TeSe$_{7}$O$_{18}$ in R3, no. 146 was studied in HSE06+D3(BJ) (remark: doubtful: it includes the strain energy of another functional's geometry), where its energy of mixing from Te4O9 and Se4O9 in the R-3 structure equals -42.76 meV/atom.